compound, space group, case, theory, result
triclinic Na₃Ge₃TaSi₂O₁₄, #1, -, r2SCAN, crystallographic density Dx 4.39 g cm⁻³; energy above the convex hull of competing phases 35 meV atom⁻¹; cohesive energy (E_coh) 5.52 eV per atom
monoclinic IrAlTe₄, #10, -, r2SCAN+D4, crystallographic density Dx 7.93 g cm⁻³; energy above the convex hull of competing phases 82 meV atom⁻¹; electronic DOS g(EF) 0.45 per eV per atom
RbBi2, Fd-3m, -, r2SCAN+rVV10, volume 36.3 Å^3/atom
monoclinic ZrPo₃, #11, -, r2SCAN+D4, magnetic moment per atom 0.00 μB/atom
monoclinic Mg₃CuYS₅, #12, -, r2SCAN, formation enthalpy -1.61 eV per atom
rhombohedral GaFe₃B, #166, -, r2SCAN, highest magnetic moment on any atom 2.42 Bohr magnetons; magnetisation μ0M 0.00 T; magnitude of the spin polarization at the Fermi level 0.00 %; energy by which FM order is favored over the best competing order -101 meV per magnetic atom
tetragonal ordered Mg₀.₂₅Hg₀.₇₅Te, #121, -, r2SCAN+rVV10, shear modulus of elasticity 13 GPa; Young modulus 35 GPa
orthorhombic RaSiN₂, #64, -, HSE06, calculated smallest direct gap 4.01 eV
monoclinic BeZnMg₂Te₄, #6, -, HSE06, hole Fermi surface complexity factor (HSE06) 1.9; mh* in the lightest direction (HSE06) 0.31 m0; HSE06-calculated hole mass mh along the highest-mass direction 2.43 m0; min[E_VB1(k) − E_VB2(k)] for the top two valence bands near the VBM (HSE06) 0.10 eV; assured valence-band Fermi surface complexity factor Nv*K* from HSE06 1.9; assured hole DOS mass mdh calculated with the HSE06 hybrid functional 0.95 m0
cubic ordered In₀.₈₇₅Al₀.₁₂₅Sb, #216, -, r2SCAN+rVV10, magnetic moment per atom 0.00 μB/atom
monoclinic In₂₃SnGeBi₂₃, #6, -, r2SCAN+rVV10, bulk elastic modulus 36 GPa
SrAl2C2, P-3m1, -, HSEsol, magnetic moment per atom 0.00 μB/atom
tetragonal Al₂SrSi₃S₁₀, #124, -, "r2SCAN+rVV10, for its lowest face", specific surface energy 0.32 J/m^2; ionization potential of the surface 4.99 eV
tetragonal Al₈ZnNi₁₀Hf, #87, -, r2SCAN, volume 12.2 Å^3/atom
V3Re3OsGe, R-3m, (10-10) surface, r2SCAN, surface energy σ 3.12 J/m^2
trigonal ordered BeSe₀.₃₇₅S₀.₆₂₅, #156, (112̄0) slab, r2SCAN, ionisation energy 6.20 eV